DFT results

According to HSE06 ΔSCF on r²SCAN geometries, Ru on Si's site in zinc-blende SiGe in F-43m (an ordered alloy, charge 0, atom: Ge with 1 Ru at 2.37 Å and 3 Si at 2.41 Å, 2.4 Å from the defect) (remark: such values missed their lab check; metastable, as the same atoms form a lower defect; one k-point can split like atoms by about 0.3 eV) has a Ge 2p XPS chemical shift relative to the defect-free host of -0.28 eV.
At the HSE06 ΔSCF on r²SCAN geometries level, a Bi substitutional paired with a B substitutional in diamond-cubic germanium (at the measured lattice, charge 0, atom: Ge with 3 Ge at 2.44 to 2.45 Å and 1 Bi at 2.70 Å, 2.7 Å from the defect) (remark: such values missed their lab check; one k-point can split like atoms by about 0.3 eV) shows a Ge 2p XPS chemical shift relative to the defect-free host of 0.12 eV.
At the HSE06 ΔSCF on r²SCAN geometries level, an O-on-N substitution paired with a Ge-on-Al substitution in 2H-aluminum nitride (charge -2, atom: Ge with 3 N at 2.11 to 2.52 Å and 2 Al at 2.70 Å, part of the defect) (remark: such values missed their lab check) shows a Ge 2p binding energy minus that of germanium substituting for aluminum in charge state +1 of -4.63 eV.
At the r²SCAN ΔSCF level, an Y-on-Ge substitution in alpha-quartz germanium dioxide (charge -1, atom: Ge with 4 O at 1.70 to 1.78 Å, 3.4 Å from the defect) (remark: such values missed their lab check) shows a Ge 2p XPS chemical shift relative to the defect-free host of -1.10 eV, a Ge 2p BE shift due to initial-state effects, relative to the perfect lattice of -1.08 eV and a final-state contribution to the Ge 2p core-level shift relative to the perfect crystal of -0.02 eV.